{"compound": "fluorinated α-Al2O3(0001), with 15.3 F per nm²", "system": "ligand transfer F* + Hacac → acac* + HF, which hands acac to a top Al atom (originally bonded to 3 O and 3 F), 1.37 nm² cell", "method": "r2SCAN+rVV10", "zero-point correction to the adsorption energy before reaction [eV]": 0}
{"compound": "hydroxylated monoclinic ZrO2(-111) with 4.5 bridging OH/nm²", "system": "reaction O-HfCl3* + H2O → O-HfCl2(OH)* + HCl (co-reactant's ligand exchange; following O-H* + HfCl4 → O-HfCl3* + HCl; the grafted Hf is bonded to two O and one OH of the surface), A = 1.33 nm² per surface cell", "method": "r2SCAN+rVV10", "zero-point correction to the adsorption energy before reaction [eV]": 0.10, "zero-point correction to the reaction energy (from the separated reactants to the separated products) [eV]": -0.09}